1. HfSn₃S₂Se₆ in Pm, #6: SOGGA theoretical gap between filled and empty levels 0.000 eV
2. Ir2CuZn in P4mm: PET-OMAD-S (machine-learned potential) energy of formation -0.05 eV per atom